First-principles data

Mn2Co3Zn (P-3m1) / r²SCAN (remark: doubtful: it includes the strain energy of another functional's geometry) / formation energy: -0.01 eV atom⁻¹
BeZrIrAl (P-43m) / LDA (remark: doubtful: it includes the strain energy of another functional's geometry) / formation energy: -0.47 eV atom⁻¹
Ta2Mo9 (C2/m) / vdW-DF3-opt2 (remark: doubtful: it includes the strain energy of another functional's geometry) / formation energy: -0.10 eV atom⁻¹
Ge2S2SeTe (Cm) / r2SCAN+rVV10 / formation energy: -0.14 eV atom⁻¹
HfZr2S3Se3 (R3) / LDA / formation energy: -1.53 eV atom⁻¹
RuAl2 (Pnma) / HSE06 / formation energy: -0.77 eV atom⁻¹
KNaZn3O4 (Cm) / r²SCAN / formation energy: -1.61 eV atom⁻¹
V3Mn3Sb2 (R32) / PBEsol / formation energy: -0.10 eV atom⁻¹
Ni3Ag2In (C2) / optPBE-vdW / formation energy: 0.12 eV atom⁻¹
IrSi2 (Fm-3m) / r²SCAN / formation energy: -0.54 eV atom⁻¹
ordered InAlAs0.5P2.5 (I-4m2) / optB86b-vdW (remark: doubtful: it includes the strain energy of another functional's geometry) / formation energy: -0.20 eV atom⁻¹
Sr2YO3 (P-3m1), P-3m1 chemical order, 17% hetero-pairs / HSE06 (remark: doubtful: it includes the strain energy of another functional's geometry) / formation energy: -2.76 eV atom⁻¹
MgTiRh4Zn2 (I-4m2) / PBEsol / formation energy: -0.60 eV atom⁻¹
cubic perovskite BaRuO3 / LAK / formation energy: -2.14 eV atom⁻¹
ZnGaSnSb3 (Imm2) / r2SCAN+D3(BJ) / formation energy: -0.09 eV atom⁻¹
BaY2Hg4 (Immm) / HSE06 / formation energy: -0.55 eV atom⁻¹
Fe2Pt6CuAg (Cm) / PET-OMat-S (machine-learned potential) / formation energy: -0.11 eV atom⁻¹
TaMoN (P4/nmm) / LAK / formation energy: -0.83 eV atom⁻¹
C16H11ITe (P1) / PBEsol+D3(BJ) (remark: doubtful: it includes the strain energy of another functional's geometry) / formation energy: 0.09 eV atom⁻¹
Cd3STe2 (Imm2) / HSE06 (remark: doubtful: it includes the strain energy of another functional's geometry) / formation energy: -0.61 eV atom⁻¹
CsSnI2Br (Pmmm) / PBEsol+D3(BJ) / formation energy: -1.34 eV atom⁻¹
HgInAsS (R3m) / PET-MAD-S 1.6 (machine-learned potential) / formation energy: -0.34 eV atom⁻¹
Hf6RhGa2 (P-62m) / PBEsol / formation energy: -0.49 eV atom⁻¹
Y3LuS4Te2 (P-1), P-1 chemical order, 43% hetero-pairs / PET-OMAD-S+D3(BJ) (machine-learned potential) / formation energy: -1.88 eV atom⁻¹